We ran DFT-HSE06 on Sr2Fe3O6Se in I-42m and found that its computed bandgap energy is 2.93 eV.
We ran DFT-HSE06 on Ba$_2$Sn in Pnma and found that its computed bandgap energy is 0.36 eV.